Calculated properties

According to r²SCANh, Al₃₅VAs₁₈P₁₈ (#6) (remark: the magnetic order is undecided) has a magnetic moment of 0.0 μB/atom. At the PBEsol level, GaV₇ (#139) shows a magnetic moment of 0.0 μB/atom. At the rev-vdW-DF2 level, GaS (#166) shows a magnetic moment of 0.0 μB/atom. According to r2SCAN, Sn₄IrNi₃La₂ (#99) has a magnetic moment of 0.0 μB/atom. According to B3LYP, Cu₇LiP₈N₁₆ (#82) has a magnetic moment of 0.0 μB/atom. According to HSEsol, Al₈Mg₁₆Ag₇KTe₃₂ (#121) has a magnetic moment of 0.0 μB/atom. According to r²SCAN+rVV10, GaCdMg (#62) has a magnetic moment of 0.0 μB/atom. According to HSE06, Ca8HfTi7O24 (I4/m) has a magnetic moment of 0.0 μB/atom.